Formula  Space group  Case  Method  Remark  Electronic density of states near the Fermi level (within about 0.2 eV) [states/eV per atom]
CoAl4(001) surface  I4/m, #87  thickness t = 7.5 Å  GGA-PBEsol  doubtful  0.479
NiCu2  Immm  (010) surface, 7.0 Å film  vdW-DF-cx  -  0.837